r²SCAN+rVV10 gives Sc2O3(110)/cubic C(110) a shortest distance across of 1.44 Å.
DFT-r2SCAN gives Hf9HgSn2 in P63/mmc a work of adhesion to MgO(001) by r2SCAN of 0.76 J/m².
r²SCAN+rVV10 gives cubic BN(100)/CoAl2O4(100) a work of separation of 4.27 J/m², a shortest distance across of 1.43 Å and an interface dipole of 2.40 eV.
r²SCAN+rVV10 predicts that Fm-3m Pt(111) on I4/mcm Ta2Ni(110) has a work of separation of 6.32 J/m², a shortest distance across of 2.58 Å and a contact potential of 1.80 eV.
r²SCAN+rVV10 with HSE06 band edges gives Rh(001) bonded to La-ended La2SiO5(010) an electron barrier of 2.91 eV.
r²SCAN+rVV10 gives I41/amd HfSiO4(101) on F-43m SiGe(110) a work of separation of 0.766 J/m², a shortest distance across of 1.77 Å and an interface dipole of -0.689 eV.
DFT-r2SCAN gives NbW9 in Cmmm a formation energy of -0.03 eV/atom.
r²SCAN+rVV10 predicts that TaS2(0001)/BaO(100) has a shortest distance across of 3.33 Å and an interface dipole of 2.66 eV.
r²SCAN+rVV10 with HSE06 band edges predicts that the PtSSe/MoTe2 vdW heterojunction has an electron barrier from the lower sheet into the upper of -0.123 eV.
r²SCAN+rVV10 predicts that Fm-3m CaF2(110) on Ia-3 Pr2O3(110) has a work of separation of 1.83 J/m², a shortest distance across of 2.23 Å and an interface dipole of 0.491 eV.
r²SCAN+rVV10 gives TaSi2(10-10)/InOF(011) a shortest distance across of 1.67 Å and an interface dipole of -0.900 eV.
r²SCAN+rVV10 gives cubic ZnS(110)/SrNb2O6(010) a work of separation of 0.547 J/m², a shortest distance across of 2.03 Å and an interface dipole of 0.919 eV.
r²SCAN+rVV10 with HSE06 band edges gives the CuAlTe2(110)/ZnTe(110) heterojunction a valence offset (film less substrate) of 0.166 eV and a conduction offset (film less substrate) of 0.243 eV.
r²SCAN+rVV10 gives CaS(100)/RbTmS2(10-11), lattice match 2 a work of separation of 0.323 J/m², a shortest distance across of 2.93 Å and an interface dipole of 1.41 eV.
r²SCAN+rVV10 with HSE06 band edges predicts that Pm-3m KZnF3(100) on Pnma SrHfO3(010) has a valence offset (film less substrate) of -1.81 eV and a conduction offset (film less substrate) of -1.18 eV.
r²SCAN+rVV10 with HSE06 band edges gives CuAl2(211)/GaP(110), lattice match 2 (remark: this method failed a lab check: a barrier's change between two metals on one substrate) an electron barrier of 1.30 eV and a hole barrier of 0.908 eV.
r²SCAN+rVV10 predicts that Cu(100)/GdAlO3(100) has a shortest distance across of 2.00 Å and an interface dipole of 0.719 eV.
r²SCAN+rVV10 with HSE06 band edges gives the YAlO3(100)/Zn3Mo2O9(001) heterojunction a valence offset (film less substrate) of -0.695 eV and a conduction offset (film less substrate) of 2.26 eV.
r²SCAN+rVV10 gives NaBr(100)/Ba3P4(010), lattice match 3 a work of separation of 0.311 J/m², a shortest distance across of 2.85 Å and an interface dipole of 0.318 eV.
r²SCAN+rVV10 predicts that the SiH/Sb2Te2Se vdW heterojunction has a binding energy of 8.76 meV/Å², a spacing of 2.89 Å and an interface dipole of -0.0241 eV.
r²SCAN+rVV10 gives hexagonal Co(0001)/hexagonal GaN(0001)A a shortest distance across of 1.79 Å and an interface dipole of -0.553 eV.
r²SCAN+rVV10 predicts that F-43m BAs(110) on Ia-3 Sc2O3(110) has a work of separation of 1.82 J/m², a shortest distance across of 1.47 Å and an interface dipole of 3.43 eV.
r²SCAN+rVV10 with HSE06 band edges predicts that the PbI2(0001) [4H polytype]/hexagonal BN(0001) heterojunction has a valence offset (film less substrate) of 0.269 eV and a conduction offset (film less substrate) of -3.05 eV.
r²SCAN+rVV10 with HSE06 band edges predicts that TaO2(110)/SrTiO3(100) (remark: this method failed a lab check: a barrier's change between two metals on one substrate) has an electron barrier of 0.136 eV and a hole barrier of 3.20 eV.